Simulation summary

We ran hybrid DFT (HSE06) on YCo2P2 (I4/mmm) and found that its net magnetization is 0.35 μB per atom.

When Mn2SmSn2 (I4/mmm) is calculated with DFT-PBEsol, the net magnetization is 1.16 μB per atom.

We ran optB86b-vdW on Co3NiPt2 (P3m1) (fixed Ru3Pt2Ni cell) and found that its net magnetization is 1.10 μB per atom.

When Fe2Ni (Immm) ((010) plane strained biaxially by +2%, remaining dimensions unchanged) is calculated with BEEF-vdW, the net magnetization is 1.98 μB per atom.

We ran DFT-PBEsol on Ti2Co4GaAl (P4/mmm) and found that its net magnetization is 0.18 μB per atom.

When Co4CuIn (F-43m) (spin arrangement: tetrahedral) is calculated with DFT (LDA), the net magnetization is 0.00 μB per atom.

We ran AM05 on Mn2Rh3Sb (P-3m1) and found that its net magnetization is 1.54 μB per atom.

When Hf2CrIr2CuGa2 (P-4m2) is calculated with DFT (LDA), the net magnetization is 0.17 μB per atom.

When CsO4Rb2Rh (I-4m2) (-1% strain applied along the [001] axis) is calculated with DFT-PBEsol, the net magnetization is 0.25 μB per atom.

When AgCd2V (P4/mmm) (fixed VCuCd2 cell) is calculated with DFT-PBEsol, the net magnetization is 0.00 μB per atom.

We ran HISS on Cr3Au7 (C2/m) (remark: not the ground state) and found that its net magnetization is 1.38 μB per atom.

We ran PBEsol+SOC on HfMnPtRh (F-43m) and found that its net magnetization is 1.11 μB per atom.

We ran rMS-RPBEl on CoHfMnRh (F-43m) and found that its net magnetization is 1.29 μB per atom.

When NpCuPO (P4/nmm) (+1.6% uniaxial strain along [001]) is calculated with DFT-PBEsol, the net magnetization is 0.76 μB per atom.

When CsMnBr3 (cesium manganese bromide) (P6_3/mmc) (+1% isotropic strain within the (0001) plane) is calculated with DFT (r2SCAN) (remark: not the ground state), the net magnetization is 1.00 μB per atom.

When Co3NPt (P-4m2) is calculated with HSE12 (remark: not the ground state), the net magnetization is 0.04 μB per atom.